{"formula": "Sr-Li-Pd compound SrLi2Pd", "sg": "Cmcm, #63", "xc": "GGA-PBEsol", "bulk elastic modulus [GPa]": 28}
{"formula": "Nb-Rh-Pt-Pd compound NbRhPtPd", "sg": "P4mm, #99", "case": "cell parameters taken from CrRhPtPd", "xc": "HSE", "DOS within ~0.4 eV of EF [states/eV per atom]": 0.542}